Formula  Case  Method  Remark  0 K thermochemical limit for the reaction [eV]
gas-phase EI fragmentation pathway SiF₃(OSiH₃) + e⁻ → [SiF₃]⁺ + SiH₃O + 2e⁻  -  PBE0-D3(BJ)//ωB97X-D3(BJ)  not checked against measurements  15.14
the gas-phase dissociative ionization e⁻ + SiMe2(NHSiMe3) → SiMe2⁺ + NHSiMe3 + 2 e⁻  -  ωB97M-V//ωB97X-D3(BJ)  not checked against measurements  11.34
gas-phase dissociative electron attachment e⁻ + Co(acac) → Co + acac⁻  acac: acetylacetonato  B2GP-PLYP-D3(BJ)//ωB97X-D3(BJ)  not checked against measurements; spin-contaminated; an electronic state is unsure  0.46
dissociative ionization of gaseous PO(OH)₂ into P(OH)₂ + O⁺ + 2 e⁻ by electron impact  -  B2GP-PLYP-D3(BJ)//ωB97X-D3(BJ)  not checked against measurements  19.00
GeH₂⁻ + H₂O⁺ ion-pair channel of gas-phase GeH₂(OH₂) under electron impact  -  ωB97M-V//ωB97X-D3(BJ)  not checked against measurements  11.95
dissociative ionization of gaseous SnOF into SnF + O⁺ + 2 e⁻ by electron impact  -  ωB97M-V//ωB97X-D3(BJ)  not checked against measurements  17.22
gas-phase dissociative electron attachment e⁻ + Mo(NtBu)(NH2)2 → Mo(NH2)2 + NtBu⁻  -  r2SCAN-D4//ωB97X-D3(BJ)  not checked against measurements; a ground state's spin is unsure  4.01
TaH(g) + e⁻ → Ta(g) + H⁻(g)  -  B2GP-PLYP-D3(BJ)//ωB97X-D3(BJ)  not checked against measurements; a ground state's spin is unsure; an atom's spin-orbit lowering may be too small  1.77
the gas-phase dissociative electron attachment e⁻ + WCl5(SMe) → WCl4(SMe)⁻ + Cl  -  PBE0-D3(BJ)//ωB97X-D3(BJ)  not checked against measurements  -1.08
the gas-phase dissociative ionization e⁻ + InMe2(NCO) → InMe(NCO)⁺ + CH3 + 2 e⁻  -  ωB97M-V//ωB97X-D3(BJ)  not checked against measurements  9.65
gas-phase ion-pair formation e⁻ + SnMeCl2 → SnCl2⁻ + CH3⁺ + e⁻  -  PBE0-D3(BJ)//ωB97X-D3(BJ)  not checked against measurements  9.37
the gas-phase dissociative electron attachment e⁻ + SeMe(NCO) → SeMe + NCO⁻  -  B2GP-PLYP-D3(BJ)//ωB97X-D3(BJ)  not checked against measurements  -0.92
gas-phase DEA reaction InH₂(OH) + e⁻ → InH(OH)⁻ + H  -  PBE0-D3(BJ)//ωB97X-D3(BJ)  not checked against measurements  1.16
gas-phase dissociative electron attachment e⁻ + IrCp(NH3) → Ir(NH3) + Cp⁻  -  r2SCAN-D4//ωB97X-D3(BJ)  not checked against measurements  1.93
gas-phase dissociative electron attachment e⁻ + SiF3(NHMe) → SiF2(NHMe)⁻ + F  -  B2GP-PLYP-D3(BJ)//ωB97X-D3(BJ)  not checked against measurements  5.34
gas-phase dissociative ionization e⁻ + GeF(dmamp) → Ge(dmamp) + F⁺ + 2 e⁻  dmamp: 1-dimethylamino-2-methyl-2-propoxo  ωB97M-V//ωB97X-D3(BJ)  not checked against measurements  23.20